Calculated properties

At the ωB97M-V//ωB97X-D3(BJ) level, an intermediate of the gas-phase ligand exchange Nb(CH3O)5 + AlH3 → NbH(CH3O)4 + AlH2(CH3O) (singlet, with both the old and the new bonds) (remark: not checked against measurements) shows a relative enthalpy at 298 K (vs. separated reactants) of -167.0 kJ/mol.
According to r2SCAN on HSE06 geometries, C on Si's site in alpha-quartz SiO2 in P3221 (charge -1, spin 1/2, about C1 symmetry, nucleus: O with 2 Si at 1.60 to 1.61 Å, 3.78 Å from the atom with the most spin) (remark: this charge is never the stable one; in a test radical the isotropic part was over 25% off the all-electron value) has a Fermi contact hyperfine coupling a_iso of ¹⁷O of -9.16 MHz and an electron–nuclear dipolar coupling constant T for ¹⁷O (A∥ = A_iso + 2T) of -0.65 MHz.